Calculated properties

According to r²SCAN, cubic calcium cadmium fluoride (Ca3CdF8) (space group Pm-3m, #221) has a ΔE(VB1–VB2) of 0.13 eV.
At the r²SCAN level, NiRhCu2 (space group C2/m) shows a g(EF) of 0.87 per eV per atom.
At the r²SCAN level, trigonal thallium chromium tin sulfide (Tl2Cr2SnS6) (space group P-31m, #162) shows a separation of the two highest valence bands in the VBM spin channel of 0.07 eV.
At the r²SCAN level, cubic Y2PdGa6 intermetallic (space group Fm-3m, #225) shows a 4p orbital population per Ga atom (occupied states) of 2.1 and a normalized first moment of the occupied Ga 4p projected density of states about EF of -3.70 eV.
At the r2SCAN+U level, monoclinic chromium tungsten oxide (CrWO4) (space group Pc, #7) shows a mean atoms-in-molecules (AIM) charge on Cr of 1.91 e, a mean atoms-in-molecules (AIM) charge on W of 2.91 e and a mean atoms-in-molecules (AIM) charge on O of -1.20 e.
At the r²SCAN level, Ti2TaW2Mo4 (space group C2/m) shows a real part of the dielectric constant at a wavelength of 633 nm of -0.46 and an optical dielectric constant (imaginary part, 633 nm) of 27.
According to r²SCAN, rhombohedral manganese hafnium selenide (MnHf3Se6) (space group R-3, #148) has a magnetization M of 0.00 Bohr magnetons per atom.
At the r2SCAN+rVV10 shifted to the HSE06 gap level, C14H12CoN4O5 (space group C2/m) shows a n(589 nm) at 22° from c of 1.58, a refractive index at 589 nm for light polarized along b of 1.91 and a principal refractive index at 589 nm (29° from a) of 2.33.